Calculations on orthorhombic Cd2O8UW [Cmmm, no. 65] with DFT-r2SCAN yield a first-neighbor distance r(W–O) of 1.86 Å, a first-neighbor distance r(U–O) of 1.93 Å and a first-neighbor distance r(Cd–O) of 2.22 Å.